DFT results

Ca5Ga6O14 in Cmc21 by HSE06 => net magnetic moment μ 0.0 μB/atom
ordered Zr0.75Ti0.25O2 in I-42m by r²SCAN+rVV10 => net magnetic moment μ 0.0 μB/atom
1T-platinum disulfide by rev-vdW-DF2 => net magnetic moment μ 0.0 μB/atom
TlNiAsO4 in R-3 by r2SCAN => net magnetic moment μ 0.0 μB/atom
Cs2AgZn2 intermetallic in R-3m by rev-vdW-DF2 => net magnetic moment μ 0.0 μB/atom
holmium iron oxide Ho3FeO6 in R-3 by r2SCAN (remark: 4f moments left out) => net magnetic moment μ 0.0 μB/atom
indium tin telluride In2SnTe in I-42d by HSEsol => net magnetic moment μ 0.0 μB/atom
Lu2Ru intermetallic in I4/mcm by r2SCAN => net magnetic moment μ 0.0 μB/atom